Relaxed structures from a DFT study of Ni on S's site in free-standing monolayer 1T-SnS2

They can include metastable forms and reference structures, such as a clean host or a free molecule. Learned potentials proposed many of the starting structures, and made any amorphous part.

A slab (NiS71Sn36, charge +1, net moment 1 μB), relaxed in HSE06:
108
Lattice="21.9573 0 0 -10.9787 19.0156 0 0 0 19" pbc="T T F"
S 0.137 4.255 7.685
S 19.976 0.865 7.91
S 3.895 4.314 7.875
S 18.083 4.295 7.859
S 1.865 7.397 8.029
S 7.408 4.232 8.148
S -1.86 7.353 8.085
S 16.423 7.424 8.147
S 5.573 7.452 8.091
S 1.789 1.029 8.202
S 5.502 1.03 8.196
S 9.155 1.043 8.225
S 12.788 1.039 8.232
S 16.412 1.02 8.201
S 11.01 4.23 8.215
S 14.622 4.214 8.191
S 9.196 7.429 8.192
S 12.807 7.423 8.211
S -0.023 10.536 8.171
S -3.679 10.558 8.218
S 3.665 10.562 8.167
S 7.353 10.609 8.212
S -1.86 13.712 8.243
S 1.804 13.704 8.217
S 5.481 13.724 8.233
S -0.028 16.877 8.237
S 3.628 16.867 8.226
S 10.993 10.622 8.264
S 14.619 10.613 8.258
S -5.521 13.752 8.292
S 9.174 13.804 8.314
S -7.373 16.921 8.33
S -3.688 16.88 8.26
S 7.306 16.858 8.259
S 12.775 13.835 8.355
Sn 20.093 3.162 8.538
S 10.948 17.163 8.551
Sn 2.116 3.229 9.105
Sn 0.028 6.295 9.395
Sn 3.738 6.37 9.439
Sn 18.257 6.322 9.493
Sn 16.434 3.113 9.611
Sn 5.602 3.16 9.564
Sn 14.624 6.337 9.624
Sn 7.368 6.359 9.594
Sn -1.834 9.487 9.623
Sn 1.831 9.488 9.578
Sn 5.512 9.525 9.61
Sn 7.272 18.971 9.649
Sn 3.645 0.026 9.713
Sn 9.192 3.168 9.658
Sn 12.809 3.155 9.677
Sn 10.997 6.351 9.664
Sn 9.167 9.536 9.674
Sn 12.808 9.532 9.693
Sn 16.453 9.517 9.662
Sn -3.676 12.674 9.707
Sn -0.016 12.654 9.667
Sn 3.646 12.659 9.659
Sn 7.316 12.694 9.701
Sn -1.847 15.831 9.701
Sn 1.804 15.819 9.678
Sn 5.455 15.823 9.699
Sn -3.653 19.006 9.678
Sn -0.013 18.995 9.685
Sn 3.616 18.977 9.68
Sn -7.343 12.719 9.75
Sn 10.975 12.721 9.768
Sn -5.51 15.865 9.754
Sn 9.126 15.884 9.812
Sn -9.196 15.943 9.865
Sn -0.118 0.25 10.153
S -1.724 4.959 10.736
S 1.791 5.073 10.746
S 3.636 2.252 10.942
Ni -1.481 2.718 10.948
S 18.321 2.066 11.035
S 16.554 5.238 11.002
S 5.469 5.291 10.964
S -3.615 8.341 11.04
S 0.01 8.3 10.972
S 3.637 8.363 10.996
S 7.334 2.141 11.099
S 10.986 2.113 11.132
S 14.65 2.111 11.117
S 9.152 5.295 11.092
S 12.838 5.285 11.111
S 7.31 8.441 11.073
S 14.666 8.421 11.109
S 10.986 8.452 11.128
S 1.811 11.545 11.084
S -1.824 11.557 11.114
S 5.459 11.575 11.109
S 3.619 14.748 11.131
S -0.015 14.752 11.134
S 1.797 17.936 11.137
S 5.426 17.945 11.122
S -1.839 17.957 11.142
S -5.477 11.591 11.155
S 9.132 11.616 11.164
S 12.813 11.618 11.189
S -7.315 14.818 11.231
S -3.659 14.779 11.17
S 7.255 14.756 11.181
S -5.481 18.013 11.161
S 10.949 14.812 11.271
S 8.922 17.922 11.288
S -9.081 18.073 11.315

A slab (NiS71Sn36, charge +1, net moment 1 μB), relaxed in HSE06:
108
Lattice="21.9573 0 0 -10.9787 19.0156 0 0 0 19" pbc="T T F"
S 1.841 1.005 7.855
S 3.8 4.287 7.862
S 10.962 16.728 7.886
S 7.478 4.294 7.961
S 16.47 1.047 8.135
S 5.407 1.088 8.147
S 20.064 1.201 8.129
S 11.021 4.224 8.136
S 18.265 4.24 8.134
S 1.801 7.396 8.083
S 5.514 7.42 8.071
S 9.19 7.416 8.105
S 10.989 10.54 8.124
S 3.641 10.568 8.123
S 7.32 10.556 8.119
S 5.464 13.726 8.127
S 9.126 13.686 8.086
S 12.817 13.661 8.079
S -7.353 16.909 8.136
S 3.625 16.905 8.147
S 7.294 16.898 8.091
S 9.127 1.054 8.16
S 12.796 1.054 8.165
S -0.124 4.1 8.206
S 14.629 4.226 8.151
S -1.808 7.353 8.16
S 12.83 7.392 8.152
S 16.466 7.404 8.164
S -3.665 10.558 8.181
S -0.032 10.569 8.154
S 14.65 10.553 8.165
S -5.503 13.743 8.185
S -1.864 13.749 8.189
S 1.793 13.739 8.16
S -3.706 16.927 8.187
S -0.039 16.907 8.182
Sn 10.891 18.868 9.046
Sn 1.962 3.271 9.093
Sn 5.69 3.289 9.266
Sn 16.553 3.204 9.547
Sn 3.658 6.413 9.484
Sn 7.361 6.386 9.513
Sn 10.963 12.638 9.549
Sn 9.085 15.795 9.5
Sn 12.77 15.75 9.455
Sn 3.554 0.01 9.558
Sn 7.305 0.007 9.628
Sn 10.984 -0.001 9.623
Sn 14.646 0.008 9.603
Sn 18.289 0.013 9.564
Sn 9.223 3.175 9.566
Sn 12.86 3.173 9.612
Sn 18.305 6.229 9.564
Sn -0.014 6.303 9.605
Sn 11.015 6.34 9.587
Sn 14.668 6.322 9.613
Sn -1.839 9.476 9.617
Sn 1.806 9.51 9.566
Sn 5.485 9.53 9.559
Sn 9.16 9.508 9.579
Sn 12.826 9.49 9.605
Sn 16.48 9.466 9.627
Sn 14.64 12.643 9.607
Sn -3.67 12.664 9.639
Sn -0.022 12.674 9.624
Sn 3.634 12.68 9.587
Sn 7.294 12.664 9.567
Sn -1.85 15.85 9.646
Sn 1.812 15.848 9.619
Sn 5.462 15.845 9.568
Sn -5.517 15.851 9.634
Sn -1.348 2.827 10.298
S 1.899 5.219 10.861
S 5.461 5.199 10.867
S 10.959 14.807 10.943
S 9.24 17.965 10.859
S -9.34 18.062 10.915
S 2.955 2.056 10.973
S 14.699 2.114 11.034
S 7.237 2.188 10.952
S 9.124 5.285 10.995
S -3.632 8.378 11.046
S 0.027 8.43 11.04
S 3.673 8.438 10.998
S 7.304 8.433 11.009
S 10.969 8.449 11.042
S 1.828 11.605 11.044
S 5.482 11.615 11.029
S 9.138 11.62 11.021
S 12.785 11.63 11.038
S -7.403 14.834 11.025
S 3.656 14.782 11.045
S 7.316 14.783 11.008
S 5.508 17.935 11.026
S -5.584 18.035 11.035
Ni 0.715 1.205 11.145
S 18.316 2.049 11.106
S 10.979 2.12 11.059
S -1.763 5.226 11.115
S 12.806 5.283 11.063
S 16.472 5.266 11.078
S 14.632 8.443 11.074
S -5.501 11.614 11.079
S -1.837 11.607 11.076
S -3.699 14.812 11.088
S -0.016 14.792 11.08
S -1.862 17.985 11.081
S 1.829 17.961 11.066

A slab (NiS71Sn36), relaxed in HSE06:
108
Lattice="21.9573 0 0 -10.9787 19.0156 0 0 0 19" pbc="T T F"
S 1.861 0.839 7.724
S -0.174 4.362 7.723
S 3.847 4.334 7.838
S 5.506 1.056 8.164
S 7.326 4.218 8.241
S -1.873 7.431 8.161
S 1.838 7.41 8.164
S 5.487 7.405 8.24
S -3.663 10.575 8.236
S 0.012 10.587 8.246
S -5.482 13.726 8.236
S -7.31 16.847 8.161
S -3.634 16.901 8.246
S 20.112 1.048 8.264
S 9.164 1.058 8.303
S 10.987 4.215 8.325
S 14.67 4.208 8.345
S 18.392 4.166 8.349
S 9.146 7.393 8.287
S 12.8 7.382 8.3
S 16.452 7.38 8.261
S 3.669 10.577 8.302
S 7.314 10.577 8.324
S 10.963 10.563 8.3
S 14.626 10.557 8.261
S -1.809 13.745 8.272
S 12.787 13.727 8.261
S 1.858 13.754 8.326
S 9.15 13.77 8.345
S 0.032 16.917 8.326
S 10.974 17.015 8.349
S 12.834 1.059 8.365
S 16.497 1.063 8.383
Sn 1.816 3.162 8.418
S 5.505 13.755 8.364
S 3.69 16.921 8.378
S 7.339 16.925 8.382
Sn -0.046 6.315 9.507
Sn -7.362 18.988 9.507
Sn 5.425 3.135 9.582
Sn 3.599 6.301 9.58
Sn 9.131 3.163 9.746
Sn 7.296 6.325 9.684
Sn 18.302 6.319 9.677
Sn -5.487 9.505 9.697
Sn -1.831 9.507 9.671
Sn 1.816 9.511 9.702
Sn 5.475 9.497 9.745
Sn 9.139 9.504 9.75
Sn 12.804 9.505 9.731
Sn -7.32 12.681 9.696
Sn -3.658 12.678 9.698
Sn 0.008 12.684 9.733
Sn -5.491 15.846 9.671
Sn -1.82 15.85 9.733
Sn 12.793 15.86 9.677
Sn -3.664 19.002 9.702
Sn 10.993 0.004 9.789
Sn 14.677 0.016 9.837
Sn 18.37 0.042 9.816
Sn 0.079 0.238 9.807
Sn -1.584 3.118 9.805
Sn 12.833 3.172 9.796
Sn 16.553 3.177 9.808
Sn 10.97 6.332 9.75
Sn 14.644 6.33 9.751
Sn 3.67 12.687 9.788
Sn 7.334 12.698 9.795
Sn 10.975 12.687 9.75
Sn 1.851 15.859 9.799
Sn 5.522 15.872 9.837
Sn 9.198 15.917 9.808
Ni 0.986 2.682 10.624
S 3.25 2.119 10.781
S 1.63 4.922 10.778
S 5.336 5.195 11.043
S 7.197 2.116 11.126
S -1.782 5.367 11.096
S 3.601 8.345 11.125
S 0.006 8.387 11.067
S -3.649 8.453 11.123
S -5.486 11.622 11.144
S -1.83 11.607 11.148
S -7.312 14.798 11.123
S -3.672 14.797 11.148
S -9.051 17.958 11.096
S -5.543 17.996 11.067
S 10.948 2.122 11.226
S 9.084 5.274 11.18
S 12.796 5.294 11.219
S 16.494 5.313 11.205
S 7.279 8.4 11.179
S 10.964 8.443 11.195
S 14.645 8.46 11.173
S 1.822 11.598 11.19
S 5.482 11.589 11.225
S 9.153 11.604 11.218
S 12.819 11.623 11.173
S -0.007 14.786 11.203
S 11.019 14.797 11.204
S -1.854 17.963 11.19
S 14.672 2.139 11.261
S 18.423 2.146 11.256
S 3.668 14.788 11.256
S 7.359 14.807 11.261
S 1.832 17.967 11.256
S 5.533 17.985 11.277
S 9.24 18.051 11.256

A slab (NiS71Sn36, net moment 2 μB), relaxed in HSE06:
108
Lattice="21.9573 0 0 -10.9787 19.0156 0 0 0 19" pbc="T T F"
S 0.096 4.275 7.749
S 19.883 0.812 7.818
S 3.894 4.346 7.795
S 1.926 1.057 7.927
S 5.544 1.041 8.027
S 7.406 4.24 8.04
S 1.836 7.386 8.008
S 5.554 7.448 8.025
S 12.807 1.045 8.141
S 9.18 1.054 8.09
S 11.014 4.231 8.118
S 18.202 4.254 8.06
S -1.854 7.364 8.081
S 9.189 7.42 8.098
S 12.82 7.407 8.126
S 16.465 7.384 8.125
S -0.012 10.546 8.073
S -3.659 10.552 8.094
S 3.669 10.557 8.083
S 7.346 10.594 8.121
S 10.991 10.597 8.149
S 14.631 10.579 8.125
S -5.494 13.729 8.106
S -1.83 13.714 8.093
S 1.828 13.714 8.105
S 5.483 13.718 8.141
S -7.334 16.878 8.105
S -3.65 16.877 8.077
S 0.003 16.888 8.106
S 3.646 16.884 8.145
S 16.419 1.045 8.192
S 14.647 4.217 8.154
S 9.166 13.775 8.197
S 12.787 13.781 8.183
S 7.292 16.844 8.178
S 10.966 17.05 8.357
Sn 20.217 2.968 8.82
Sn 2.097 3.226 8.982
Sn 5.583 3.153 9.437
Sn 0.003 6.31 9.449
Sn 3.715 6.367 9.397
Sn 3.659 0.001 9.482
Sn 9.182 3.167 9.545
Sn 7.356 6.352 9.505
Sn -1.829 9.499 9.539
Sn 1.833 9.499 9.5
Sn 5.509 9.516 9.535
Sn -3.663 12.674 9.546
Sn -0.002 12.663 9.54
Sn -1.831 15.834 9.54
Sn -5.491 15.855 9.547
Sn -3.64 19.002 9.509
Sn 16.437 3.14 9.631
Sn 12.805 3.161 9.594
Sn 10.995 6.348 9.571
Sn 14.632 6.341 9.581
Sn 18.287 6.332 9.579
Sn -5.492 9.518 9.557
Sn 9.167 9.525 9.576
Sn 12.812 9.523 9.585
Sn -7.321 12.698 9.58
Sn 3.656 12.662 9.562
Sn 7.321 12.683 9.604
Sn 10.984 12.705 9.637
Sn 1.821 15.828 9.567
Sn 5.471 15.823 9.617
Sn -0.001 19.002 9.564
Sn 3.63 18.991 9.621
Sn 7.301 18.966 9.597
Sn -9.155 15.894 9.668
Sn 9.139 15.865 9.692
Sn -0.03 0.134 9.934
S 1.812 5.06 10.713
S 3.622 2.205 10.789
S 5.474 5.27 10.879
S 0.039 8.4 10.937
S 3.65 8.38 10.934
S 7.322 2.126 10.962
S 10.96 2.109 11.025
S 9.144 5.287 10.991
S 12.806 5.292 11.035
S 16.482 5.276 11.036
S 7.317 8.434 10.987
S -3.658 8.461 10.997
S 10.983 8.452 11.028
S 14.649 8.453 11.024
S -5.475 11.619 11.01
S -1.821 11.599 10.992
S 1.823 11.58 10.985
S 5.467 11.575 11.02
S -7.279 14.784 11.038
S -3.653 14.787 10.994
S -0.012 14.766 11.001
S 3.626 14.753 11.036
S 1.791 17.935 11.04
S -5.463 17.998 10.956
S -1.836 17.953 10.992
S 14.585 2.117 11.071
S -1.794 5.5 11.124
S 9.146 11.605 11.056
S 12.828 11.618 11.05
S 7.278 14.733 11.084
S 10.985 14.787 11.122
S -8.947 17.948 11.122
S 5.435 17.933 11.058
S 18.097 2.002 11.213
S 8.947 17.879 11.187
Ni 19.866 3.318 11.251

A slab (NiS71Sn36, charge -1, net moment 3 μB), relaxed in HSE06:
108
Lattice="21.9573 0 0 -10.9787 19.0156 0 0 0 19" pbc="T T F"
S 2.084 0.878 7.771
S -0.036 4.397 7.764
S 19.918 0.951 7.9
S 18.201 4.264 8.03
S 16.382 1.043 8.096
S 12.774 1.057 8.14
S 14.603 4.233 8.131
S 3.796 4.294 8.094
S -1.835 7.412 8.082
S 16.451 7.409 8.121
S -3.661 10.567 8.12
S 0.014 10.562 8.12
S -5.481 13.728 8.144
S -1.827 13.726 8.128
S 1.829 13.72 8.132
S 5.482 13.715 8.147
S 7.292 16.848 8.131
S -3.643 16.898 8.148
S -0.006 16.898 8.137
S 3.634 16.88 8.122
S 5.543 1.068 8.196
S 9.153 1.057 8.169
S 7.33 4.232 8.193
S 10.969 4.235 8.167
S 1.863 7.39 8.158
S 5.502 7.399 8.183
S 9.154 7.408 8.173
S 12.8 7.408 8.156
S 3.663 10.557 8.151
S 7.329 10.575 8.17
S 10.978 10.587 8.177
S 14.629 10.58 8.151
S 9.161 13.762 8.193
S 12.796 13.767 8.192
S -7.294 16.863 8.15
S 10.977 17 8.284
Sn 1.732 3.038 8.795
Sn 20.041 3.089 9.286
Sn -3.653 6.33 9.543
Sn -0.015 6.312 9.527
Sn 7.296 19.006 9.518
Sn 16.441 3.145 9.553
Sn 9.163 3.169 9.631
Sn 12.803 3.168 9.602
Sn 3.669 6.348 9.642
Sn 7.334 6.349 9.629
Sn 10.985 6.349 9.619
Sn 14.641 6.34 9.587
Sn -5.488 9.509 9.58
Sn -1.828 9.5 9.556
Sn 1.829 9.507 9.601
Sn 5.498 9.522 9.616
Sn 9.158 9.525 9.624
Sn 12.81 9.522 9.61
Sn -7.318 12.691 9.608
Sn -3.658 12.671 9.58
Sn -0.001 12.668 9.573
Sn 3.66 12.674 9.592
Sn 7.323 12.697 9.617
Sn 10.981 12.71 9.644
Sn -5.483 15.843 9.606
Sn -1.828 15.838 9.583
Sn 1.827 15.839 9.576
Sn 5.482 15.845 9.588
Sn -7.327 18.994 9.569
Sn -3.641 19.005 9.631
Sn -0.001 19.011 9.599
Sn 3.639 19.007 9.57
Sn 5.519 3.156 9.658
Sn -9.151 15.891 9.663
Sn 9.145 15.894 9.656
Sn -0.05 0.161 9.75
S -1.808 5.27 10.934
S 14.621 2.119 11.033
S 18.252 2.097 10.963
S 16.477 5.273 11.004
S -3.657 8.434 11.006
S -0.016 8.441 11.002
S 14.645 8.451 11.041
S -5.475 11.606 11.039
S -1.828 11.607 11.02
S 1.824 11.62 11.04
S -3.642 14.773 11.041
S 0.001 14.777 11.029
S 3.645 14.783 11.037
S -5.457 17.946 11.045
S 1.821 17.951 11.036
S 5.453 17.964 11.007
S 7.371 2.123 11.093
S 10.991 2.112 11.066
S 5.493 5.285 11.083
S 9.163 5.297 11.078
S 12.816 5.291 11.053
S 3.678 8.476 11.064
S 7.329 8.46 11.073
S 10.988 8.46 11.068
S 5.485 11.625 11.059
S 9.148 11.625 11.077
S 12.817 11.62 11.069
S -7.293 14.761 11.068
S 7.293 14.776 11.066
S 10.976 14.799 11.108
S -8.982 17.92 11.125
S -1.806 17.943 11.059
S 8.982 17.936 11.106
S 3.866 1.998 11.22
Ni 2.101 3.317 11.236
S 1.816 5.504 11.191

A slab (NiS71Sn36, charge -1, net moment 1 μB), relaxed in HSE06:
108
Lattice="21.9573 0 0 -10.9787 19.0156 0 0 0 19" pbc="T T F"
S 1.993 0.876 7.668
S -0.076 4.456 7.664
S 3.871 4.346 7.885
S 5.528 1.049 8.17
S 7.333 4.219 8.25
S -1.889 7.438 8.153
S 1.843 7.432 8.166
S 5.492 7.41 8.248
S -3.666 10.577 8.205
S 0.006 10.596 8.21
S 14.618 10.553 8.247
S -5.483 13.723 8.207
S -1.811 13.745 8.232
S -7.311 16.831 8.158
S -3.63 16.893 8.213
S 20.026 0.996 8.318
S 9.169 1.061 8.287
S 10.985 4.216 8.326
S 9.145 7.393 8.294
S 12.798 7.379 8.305
S 16.452 7.368 8.272
S 3.674 10.579 8.285
S 7.314 10.575 8.326
S 10.959 10.565 8.306
S 12.776 13.735 8.276
S 1.857 13.751 8.292
S 0.028 16.917 8.293
S 12.819 1.059 8.352
S 16.459 1.058 8.397
Sn 1.81 3.159 8.367
S 14.668 4.206 8.361
S 18.394 4.162 8.419
S 5.497 13.742 8.352
S 9.147 13.77 8.363
S 3.678 16.913 8.36
S 7.317 16.894 8.399
S 10.973 17.019 8.424
Sn -0.053 6.309 9.505
Sn -7.371 18.985 9.511
Sn 5.433 3.126 9.607
Sn 3.594 6.311 9.603
Sn -1.831 9.506 9.645
Sn -5.491 15.846 9.649
Sn 9.127 3.16 9.747
Sn -3.648 6.334 9.72
Sn 7.292 6.322 9.697
Sn -5.487 9.511 9.678
Sn 1.814 9.515 9.676
Sn 5.471 9.494 9.746
Sn 12.801 9.504 9.732
Sn -7.316 12.678 9.681
Sn -3.66 12.677 9.662
Sn 0.003 12.681 9.692
Sn -1.824 15.847 9.693
Sn -9.147 15.86 9.725
Sn -3.661 18.998 9.68
Sn 10.985 0.001 9.767
Sn 14.658 0.011 9.83
Sn 18.339 0.024 9.843
Sn 12.821 3.168 9.798
Sn 16.53 3.164 9.847
Sn 10.968 6.331 9.756
Sn 14.645 6.329 9.764
Sn 9.137 9.502 9.756
Sn 3.664 12.682 9.766
Sn 7.324 12.689 9.799
Sn 10.974 12.688 9.767
Sn 1.843 15.854 9.765
Sn 5.509 15.858 9.831
Sn 9.175 15.904 9.85
Sn 0.026 0.18 9.92
Sn -1.663 3.103 9.915
Ni 1.15 2.774 10.7
S 3.377 2.106 10.85
S 1.682 5.037 10.843
S 0.011 8.425 11.046
S 7.223 2.11 11.131
S 5.363 5.21 11.058
S 3.609 8.369 11.128
S -3.671 8.502 11.117
S -5.483 11.624 11.12
S -1.832 11.616 11.113
S -7.281 14.755 11.121
S -3.664 14.789 11.115
S -5.506 17.981 11.051
S 10.937 2.115 11.221
S 9.092 5.276 11.186
S 12.786 5.296 11.224
S 16.473 5.322 11.23
S -1.791 5.532 11.162
S 7.284 8.405 11.185
S 10.964 8.443 11.199
S 14.64 8.469 11.169
S 1.816 11.609 11.162
S 5.47 11.583 11.22
S 9.149 11.594 11.225
S 12.824 11.613 11.171
S -0.013 14.782 11.166
S 3.648 14.777 11.236
S 11.015 14.775 11.234
S -8.914 17.869 11.167
S -1.846 17.953 11.164
S 1.814 17.956 11.237
S 14.621 2.133 11.274
S 18.288 2.103 11.334
S 7.327 14.765 11.275
S 5.489 17.96 11.281
S 9.135 17.957 11.336

A slab (NiS71Sn36, charge -2, net moment 2 μB), relaxed in HSE06:
108
Lattice="21.9573 0 0 -10.9787 19.0156 0 0 0 19" pbc="T T F"
S 2.073 0.894 7.762
S -0.019 4.517 7.762
S 19.887 0.918 8.068
S 3.813 4.314 8.129
S 16.377 1.045 8.249
S 5.529 1.067 8.242
S -1.865 7.43 8.187
S 1.858 7.424 8.242
S -3.668 10.57 8.203
S 0 10.577 8.204
S 3.659 10.563 8.249
S 14.624 10.556 8.236
S -5.489 13.724 8.204
S -1.834 13.731 8.202
S 1.824 13.726 8.223
S 7.264 16.83 8.249
S -7.307 16.854 8.188
S -3.649 16.896 8.205
S -0.01 16.902 8.223
S 3.624 16.883 8.235
S 9.148 1.057 8.25
S 12.772 1.053 8.254
S 7.33 4.229 8.272
S 10.975 4.226 8.275
S 14.635 4.218 8.286
S 18.307 4.198 8.32
S 5.498 7.403 8.271
S 9.15 7.396 8.272
S 12.805 7.387 8.271
S 16.46 7.373 8.258
S 7.317 10.562 8.274
S 10.97 10.565 8.271
S 5.468 13.704 8.253
S 9.141 13.736 8.285
S 12.786 13.738 8.258
S 10.959 16.925 8.32
Sn 1.687 3.087 8.728
Sn -0.036 6.302 9.599
Sn -7.369 19.003 9.599
Sn 21.871 0.132 9.73
Sn 20.199 3.029 9.73
Sn 16.487 3.137 9.742
Sn 5.48 3.151 9.711
Sn 9.146 3.163 9.72
Sn 12.809 3.161 9.723
Sn -3.634 6.312 9.715
Sn 3.639 6.34 9.71
Sn 7.316 6.337 9.717
Sn 10.981 6.337 9.724
Sn 14.653 6.324 9.727
Sn -5.487 9.502 9.673
Sn -1.835 9.496 9.655
Sn 1.817 9.51 9.69
Sn 5.483 9.509 9.719
Sn 9.149 9.511 9.724
Sn 12.806 9.507 9.708
Sn -7.324 12.682 9.674
Sn -3.67 12.671 9.65
Sn -0.012 12.669 9.653
Sn 3.649 12.67 9.693
Sn 7.312 12.682 9.722
Sn 10.973 12.697 9.727
Sn -5.502 15.848 9.655
Sn -1.843 15.841 9.654
Sn 1.818 15.84 9.672
Sn 5.473 15.833 9.702
Sn -9.16 15.882 9.715
Sn 9.131 15.88 9.742
Sn -3.664 19.004 9.691
Sn -0.011 19.011 9.694
Sn 3.64 19.008 9.702
Sn 7.292 19 9.664
S -3.684 8.485 11.118
S -0.002 8.468 11.087
S 14.633 8.459 11.15
S -5.491 11.62 11.113
S -1.84 11.623 11.101
S 1.816 11.631 11.131
S 12.812 11.613 11.15
S -7.303 14.752 11.119
S -3.663 14.78 11.102
S -0.017 14.78 11.11
S 3.63 14.772 11.141
S -5.477 17.95 11.087
S -1.828 17.942 11.132
S 1.8 17.942 11.141
S 5.438 17.93 11.135
S 3.796 2.003 11.238
S 18.168 2.013 11.207
S 7.331 2.117 11.158
S 10.963 2.105 11.165
S 14.59 2.108 11.173
Ni 1.964 3.246 11.181
S 5.47 5.272 11.15
S 9.144 5.287 11.172
S 12.796 5.286 11.174
S 16.458 5.285 11.181
S -1.798 5.503 11.181
S 1.803 5.455 11.238
S 7.321 8.445 11.171
S 3.669 8.461 11.157
S 10.978 8.451 11.169
S 5.475 11.611 11.164
S 9.145 11.608 11.174
S 7.291 14.75 11.173
S 10.975 14.781 11.181
S -8.942 17.877 11.181
S 8.998 17.898 11.207

A slab (NiS71Sn36, charge +2, net moment 2 μB), relaxed in rev-vdW-DF2:
108
Lattice="22.0974 0 0 -11.0487 19.1369 0 0 0 19" pbc="T T F"
S 0.315 4.424 7.409
S 18.028 4.39 7.655
S 3.928 4.317 7.887
S -1.884 7.431 7.983
S 1.935 7.509 7.969
Sn -1.852 3.582 8.072
S 5.628 7.506 8.099
S 16.482 7.516 8.107
S 14.727 4.216 8.214
S 7.462 4.253 8.176
S 11.089 4.25 8.248
S 9.261 7.48 8.22
S 12.881 7.471 8.229
S -3.715 10.65 8.215
S -0.016 10.627 8.165
S 3.708 10.657 8.191
S 5.512 1.026 8.26
S 9.211 1.046 8.27
S 12.885 1.036 8.292
S 16.572 0.962 8.325
S 7.408 10.691 8.262
S 11.059 10.702 8.317
S 14.697 10.702 8.288
S -1.874 13.815 8.277
S 1.827 13.806 8.269
S 5.534 13.835 8.32
S -5.572 13.856 8.344
S -3.725 16.992 8.318
S -0.021 16.986 8.294
S 3.675 16.975 8.334
S 1.692 1.008 8.397
S 20.242 1.155 8.418
S 9.227 13.916 8.428
S 12.842 13.939 8.441
S -7.451 17.04 8.436
S 7.375 17.026 8.465
S 10.99 17.281 8.727
Sn 2.143 3.257 9.177
Sn 0.063 6.385 9.274
Sn 18.347 6.396 9.406
Sn 3.775 6.42 9.457
Sn 5.65 3.185 9.636
Sn 7.422 6.399 9.65
Sn -1.848 9.568 9.628
Sn 1.85 9.564 9.607
Sn 16.54 3.11 9.682
Sn 9.255 3.189 9.73
Sn 11.068 6.39 9.727
Sn 14.715 6.379 9.657
Sn 5.55 9.583 9.673
Sn 16.553 9.589 9.7
Sn -0.019 12.74 9.729
Sn 3.665 12.732 9.75
Sn 12.887 3.175 9.755
Sn 9.227 9.588 9.754
Sn 12.891 9.587 9.765
Sn -3.7 12.76 9.77
Sn 7.36 12.756 9.823
Sn 14.711 12.789 9.845
Sn -1.862 15.933 9.786
Sn 1.804 15.913 9.787
Sn -3.673 19.127 9.769
Sn -0.024 19.115 9.773
Sn 3.61 19.092 9.812
Sn 3.691 0.03 9.859
Sn 11.046 12.782 9.889
Sn 5.47 15.891 9.864
Sn -5.54 15.963 9.86
Sn 9.176 15.945 10.026
Sn -9.235 16.003 10.022
Sn 7.204 19.025 10.015
Ni 20.468 2.459 10.338
Sn 22.036 0.096 10.45
S -1.703 4.758 10.45
S 1.756 5.144 10.76
S 5.493 5.334 11.047
S 16.72 5.283 11.026
S -0.01 8.31 10.977
S 3.653 2.301 11.065
S -3.618 8.36 11.057
S 3.646 8.405 11.067
S 11.059 2.129 11.247
S 14.759 2.133 11.248
S 18.468 2.108 11.209
S 7.381 2.161 11.212
S 9.212 5.328 11.191
S 12.943 5.319 11.203
S 7.351 8.484 11.175
S 11.063 8.494 11.235
S 14.778 8.459 11.192
S -1.837 11.612 11.195
S 1.806 11.597 11.183
S 5.481 11.628 11.236
S -5.497 11.645 11.259
S 9.19 11.668 11.308
S 12.907 11.67 11.32
S -0.028 14.834 11.257
S 3.613 14.812 11.291
S -3.677 14.863 11.293
S 1.782 18.049 11.285
S -5.5 18.128 11.313
S -1.854 18.07 11.268
S 7.281 14.818 11.384
S -7.337 14.887 11.39
S 5.362 18.005 11.396
S 11.037 14.872 11.469
S 8.975 17.988 11.591
S -9.06 18.131 11.568
